[HSE06] zinc substituting for silicon near the interface of amorphous SiO₂ on amorphous InGaZnO₄, at a depth of 1.1 Å in amorphous SiO₂ from interface 1, 4-fold coordinated by O (remark: one site in one model; a metastable level; includes a wider rearrangement of the stack; involves a charge at which the stack's own anions bond to each other; not converged with the cell's size; this method missed its lab check): transition level above valence band of amorphous InGaZnO4 (0/-1) = 1.35 eV, transition level below conduction band of amorphous InGaZnO4 (0/-1) = 1.27 eV, transition level above valence band of amorphous SiO2 (0/-1) = 1.80 eV, transition level below conduction band of amorphous SiO2 (0/-1) = 5.67 eV